gas-phase reaction C6H5NH2 + Si(OH)(OSiH3)3 → H2O + Si(OSiH3)3(NHC6H5), second reactant: a molecular model of a lone silanol; surface modeled: silica by ωB97X-D3(BJ) => d(H-N) for the reacting bond of reactant 1 1.01 Å, Mayer's bond order for the reacting hydrogen-nitrogen bond in the first-listed reactant 0.98, d(Si–O) of the reacting bond in the second reactant 1.63 Å, Si–O Mayer bond order in the second reactant (reacting bond) 1.34, reaction-site Si charge in the second reactant from Hirshfeld population analysis 0.61 e
gas-phase reaction Mo(cyclo[CH2CHCHCHCHCHCH])(CO)2 + cyclo[NHSiH2NHSiH2] → MoH(cyclo[CH2CHCHCHCHCHCH])(cyclo[NSiH2NHSiH2])(CO)2, second reactant: a molecular model of a silazane ring of two Si; surface modeled: silicon nitride by ωB97X-D3(BJ) => H–N distance in the product (broken bond) 3.55 Å, H–N Mayer bond order in the product (broken bond) 0.00, d(Mo–H) of the new bond in the product 1.69 Å, Mayer bond index for the Mo-H bond formed in the product 0.80, d(Mo–N) of the new bond in the product 2.13 Å, Mayer bond index for the Mo-N bond formed in the product 0.73
transition state of the gas-phase reaction HN(CH3)2 + Si(OH)3(Si(OH)3) → SiH(OH)3 + Si(OH)3(N(CH3)2), singlet path, step 1 of 2; second reactant: a molecular model of an oxygen vacancy, which is an Si-Si bond; surface modeled: silica by ωB97X-D3(BJ) => length of the H–N bond that is cleaved in the reaction 1.03 Å, Mayer bond order (MBO) of the H–N bond cleaved during the reaction 0.88, bond length d_Si–Si of the cleaving bond 3.00 Å, Si–Si Mayer bond order (breaking bond) 0.47, distance between the H and Si atoms that become bonded in the reaction 2.51 Å, Mayer bond order (MBO) of the H–Si bond created during the reaction 0.00
the reactant complex of the gas-phase reaction Mo(cyclo[CH2CHCHCHCHCHCH])(CO)2 + Si(NH2)4 → MoH(cyclo[CH2CHCHCHCHCHCH])(NHSi(NH2)3)(CO)2, singlet; second reactant: a molecular model of an amino group; surface modeled: silicon nitride by ωB97X-D3(BJ) => length of the H–N bond that is cleaved in the reaction 1.01 Å, Mayer bond order (MBO) of the H–N bond cleaved during the reaction 0.91, distance between the Mo and H atoms that become bonded in the reaction 2.75 Å, Mayer bond order (MBO) of the Mo–H bond created during the reaction 0.03, distance between the Mo and N atoms that become bonded in the reaction 2.30 Å, Mayer bond order (MBO) of the Mo–N bond created during the reaction 0.38
Mo (Im-3m), H-N pair (interstitial H and interstitial N), 108-site supercell by DFT-r2SCAN => distance between the hydrogen and nitrogen atoms in the most energetically favorable arrangement found 3.89 Å
the product complex of the gas-phase silylation SiH3N(CH3)2 + SiH2Cl2 → SiH3SiHCl2 + HN(CH3)2, singlet by ωB97X-D3(BJ) => distance between the H and N atoms that become bonded in the reaction 1.02 Å, Mayer bond order (MBO) of the H–N bond created during the reaction 0.95
gas-phase reaction MoO2Br2 + Si(NH2)4 → MoO(NHSi(NH2)3)(OH)Br2, second reactant: a molecular model of an amino group; surface modeled: silicon nitride by ωB97X-V (remark: the new group bends back onto the metal, which a surface may not allow) => H–N distance in the product (broken bond) 3.75 Å, H–N Mayer bond order in the product (broken bond) 0.00, d(Mo–N) of the new bond in the product 1.90 Å, Mayer bond index for the Mo-N bond formed in the product 1.20, d(H–O) of the new bond in the product 0.97 Å, Mayer bond index for the H-O bond formed in the product 0.93
transition state of the gas-phase protolysis Mo(N(CH3)2)4 + HCl → Mo(N(CH3)2)3Cl + HN(CH3)2, singlet PES by ωB97X-D3(BJ) => d(H–N) of the forming bond 4.16 Å, forming-bond H-N Mayer BO 0.00